First-principles data

## Y2Ir2Ag (space group Immm, #71)
r2SCAN results
lattice parameter a: 4.427 Å
unit-cell edge length b: 5.822 Å
lattice parameter c: 8.046 Å
volumetric mass density: 10.73 g cm⁻³
mean nearest-neighbour distance: 2.698 Å